According to DFT-HSE06, Ag₂ZnSiTe₄ in #82 has a magnetization M of 0.00 μ_B/atom.